{"formula": "AlMe3 adsorbed on β-Si3N4(0001) with 6.0 Cl and 6.0 NH per nm²", "case": "coverage 0.67 per nm², intact", "xc": "rev-vdW-DF2//r2SCAN+rVV10", "remark": "not checked against measurements; counts from the monomer, though the vapour can be largely dimers; at best metastable, as a reacted form is lower in r2SCAN+rVV10", "adsorption energy (negative if bound) [eV]": -0.35}
{"formula": "AlMe2Cl adsorbed on bare ZrN(100)", "case": "coverage 0.73 per nm², intact", "xc": "r2SCAN+rVV10", "remark": "this method missed its lab check; counts from the monomer, though the vapour can be largely dimers", "adsorption energy (negative if bound) [eV]": -2.92}